Calculated properties

| Formula | Symmetry | System | Method | Remark | Result |
|---|---|---|---|---|---|
| Hg3SeTe2 | C222 | - | PBEsol | - | energy relative to the ordered I-4m2 structure -0.099 meV atom⁻¹ |
| In3PAs2 | C222_1 | - | PBEsol | - | energy relative to the ordered I-4m2 structure -1.636 meV atom⁻¹ |
| Al3PAs2 | C222 | - | LDA | doubtful: it includes the strain energy of another functional's geometry | energy relative to the ordered I-4m2 structure -0.549 meV atom⁻¹ |
| HfCoNiSi2 | F222 | F222 order | PBEsol | doubtful: it includes the strain energy of another functional's geometry | energy relative to the ordered I-4m2 structure -4.758 meV atom⁻¹ |
| PbSi2Ge3 | C222_1 | - | PW91 | doubtful: it includes the strain energy of another functional's geometry | energy relative to the ordered I-4m2 structure -17.94 meV atom⁻¹ |
| In2AlSb3 | C222 | - | LDA | - | energy relative to the ordered I-4m2 structure -2.468 meV atom⁻¹ |
| YSc2InN4 | Cccm | - | PBEsol | - | energy relative to the ordered I-4m2 structure -9.035 meV atom⁻¹; hole effective mass (harmonic mean over directions) 0.356 m₀ |
| RbAgCuBr4 | P42/mmc | - | PBE | doubtful: it includes the strain energy of another functional's geometry | energy relative to the ordered I-4m2 structure 0.311 meV atom⁻¹ |
| GeSc2Te4 | Cmme | - | RPBE | doubtful: it includes the strain energy of another functional's geometry | energy relative to the ordered I-4m2 structure 7.399 meV atom⁻¹ |
| Zn3SeTe2 | C222 | - | r²SCANh | doubtful: it includes the strain energy of another functional's geometry | energy relative to the ordered I-4m2 structure -0.375 meV atom⁻¹ |
| SrAl3Ga | Cccm | - | PBE+D3(BJ) | doubtful: it includes the strain energy of another functional's geometry | energy relative to the ordered I-4m2 structure -2.837 meV atom⁻¹ |
| Cd2HgTe3 | C222 | - | PBE | - | energy relative to the ordered I-4m2 structure 0.400 meV atom⁻¹ |
| TiMoN | Imma | - | PBEsol | - | energy relative to the ordered I-4m2 structure -9.437 meV atom⁻¹ |
| In2AlAs3 | C222 | - | PBE | doubtful: it includes the strain energy of another functional's geometry | energy relative to the ordered I-4m2 structure -4.216 meV atom⁻¹ |
| SnBi2Te4 | Cccm | - | PBE | - | energy relative to the ordered I-4m2 structure -5.378 meV atom⁻¹ |
| In3P2Sb | C2221 | - | PBEsol | - | energy relative to the ordered I-4m2 structure -10.34 meV atom⁻¹ |
| In3P2As | C222_1 | - | HSE06 | doubtful: it includes the strain energy of another functional's geometry | energy relative to the ordered I-4m2 structure -1.445 meV atom⁻¹ |
| HfZrTi2N4 | Fmmm | - | MACE-MPA-0 (machine-learned potential) | - | energy relative to the ordered I-4m2 structure 6.090 meV atom⁻¹ |
| CaMgNH | C2 | - | LDA | doubtful: it includes the strain energy of another functional's geometry | energy relative to the ordered I-4m2 structure -77.15 meV atom⁻¹ |
| Al2BP3 | C222_1 | C2221 order | PBE+D3(BJ) | doubtful: it includes the strain energy of another functional's geometry | energy relative to the ordered I-4m2 structure -81.40 meV atom⁻¹ |
| GeScBiTe4 | Cmme | - | HSE06 | doubtful: it includes the strain energy of another functional's geometry | energy relative to the ordered I-4m2 structure -7.263 meV atom⁻¹ |